Calculated properties

Formula; Symmetry; Case; Theory; Volume [Å³/atom]
tetragonal BaNi2As2; I4/mmm; -1.5% uniaxial strain along [001]; MACE-MPA-0 (machine-learned potential); 20.1